First-principles data

Calculations on KLi2Bi (Pmmn) with SevenNet-0 (machine-learned potential) yield a volume of 29.0 Å³/atom.

Calculations on trigonal BaP$_2$O$_6$ (P$\bar{3}$1m, No. 162) (at the lattice parameters of RaP$_2$O$_6$) with DFT (PBEsol) yield a lowest optical phonon at the zone centre (negative if imaginary) of 88.41 cm⁻¹, a mean electronic relative permittivity of 3.285, a long-wavelength refractive index (mean over directions) of 1.812 and a birefringence (extraordinary less ordinary index) of 0.012. Experimentally, unstrained BaP2O6 (amorphous) has a refractive index of 1.5899 (at 546.1 nm).